Computed values

crystal  symmetry  system  theory  remark  result
Rb8Pt2AsP3  Cm  -  DFT-PBEsol  -  E_f -0.32 eV/atom
AlGaInP3  Cc  (010) face, 5.9 Å thick  r²SCAN+D3(BJ)  -  surface formation energy 1.11 J m-2
Ti5CrN6  C2/m  W substituting for Ti (site 3 of 3), 1 in 15  DFT-PBEsol  not the ground state  ΔE_sub 3.34 eV
Hg3AgNb6  Amm2  -  DFT-PBEsol  -  density of electronic states g(E) within roughly 0.4 eV on either side of the Fermi level 0.612 states/eV per atom; G_VRH 49.03 GPa; E_VRH 131.9 GPa; ω_max(Γ) of the simulation cell 241.4 1/cm; mixing energy relative to Nb3Ag2 and Nb3Hg2 in the I4/mmm structure -11.25 meV per atom; Voigt-Reuss-Hill Poisson ratio ν_VRH 0.345
Ga3TeSeS  -  sheet  DFT-PBEsol  doubtful  electron affinity (EA) 3.76 eV
Ga2In2SeTe3  P3m1  Cd substitutional on In (Cd_In) (site 1 of 2), on 1 of 8 sublattice sites  vdW-DF-C09  doubtful  total spin moment per cell 0.000 Bohr magnetons; highest spin magnetic moment among all atomic sites 0.000 Bohr magnetons
Nb2Ru  I4/mmm  (001) surface, 19.1 Å film  hybrid DFT (HSE06)  -  WF 4.18 eV
Al6Fe5  Immm  -  DFT-PBEsol  -  volume per atom 12.5 Å³ per atom
ordered Sr0.8Ca0.2S  I4/mmm  (100) face, 8.4 Å thick  optB88-vdW  -  IP 4.41 eV
Y6As3TeS2  C2/m  neutral vacancy on the S sublattice (V_S), 36-atom supercell  DFT-PBEsol  doubtful: it relaxed to a cell whose proportions differ from the given one's by over 8%  density of electronic states g(E) within roughly 0.4 eV on either side of the Fermi level 0.344 states/eV per atom
GaCo3C  Pm-3m  Al substitutional on Ga (Al_Ga), on 1 of 7 sublattice sites  DFT (r2SCAN)  -  ΔE_sub -0.65 eV
Al2InTlPo4  I422  -  vdW-DF-cx  -  G_VRH 16.02 GPa; E_VRH 40.19 GPa; ω_max(Γ) of the simulation cell 295.0 1/cm; Voigt-Reuss-Hill Poisson ratio ν_VRH 0.255; longitudinal wave speed cL in a polycrystal 2.506 km s⁻¹; polycrystalline shear wave velocity 1.438 km s⁻¹
TlLi2AsSeS3  Cm  -  SCAN0  -  theoretical energy gap 3.08 eV
W4Se3Te5  P3m1  Sb substituting for Te (site 3 of 5), 1 in 15  hybrid DFT (HSE06)  doubtful  theoretical width of the largest electronic gap close to EF 0.925 eV; total spin moment per cell 0.500 Bohr magnetons; highest spin magnetic moment among all atomic sites 0.107 Bohr magnetons
Zn2BeSe2Te  P3m1  (11-20) face, 9.9 Å thick  DFT-PBEsol  -  IP 5.55 eV
Zn4CuIr3  I4/mmm  Li substitutional on Zn (Li_Zn), 6.25% Li doping  r²SCAN+SOC  -  density of electronic states g(E) within roughly 0.4 eV on either side of the Fermi level 0.451 states/eV per atom
ZnNi3Si2  P6/mmm  Al substitutional on Ni (Al_Ni), on 1 of 18 sublattice sites  DFT (r2SCAN)  -  ΔE_sub 0.71 eV
YHBrI  P-6m2  La substitutional on Y (La_Y) (site 2 of 2), on 1 of 8 sublattice sites  r²SCAN+D3(BJ)  -  ΔE_sub -0.19 eV
Lu2S2Te  Immm  -  DFT (r2SCAN)  -  bulk modulus B 54 GPa
Ca2Sn2Se3S  I4/mmm  -  WC  -  volume per atom 25.3 Å³ per atom
ZnAg2Y3Mg3  P31m  neutral Zn-on-Ag antisite defect (Zn_Ag), 27-atom supercell  HSE12  -  density of electronic states g(E) within roughly 0.4 eV on either side of the Fermi level 0.537 states/eV per atom
GeSi5C5Sn  P2  P substitutional on Si (P_Si) (next to 4 C), on 1 of 10 sublattice sites  hybrid DFT (HSE06)  -  theoretical width of the largest electronic gap close to EF 0.350 eV; theoretical energy gap between occupied and unoccupied states 0.000 eV
K2VCl3F  Immm  (010) surface, 7.3 Å film  DFT (r2SCAN)  not the ground state  highest spin magnetic moment among all atomic sites 2.399 Bohr magnetons
Pd4Ti3  I4/mmm  -  DFT (r2SCAN)  -  volume per atom 15.5 Å³ per atom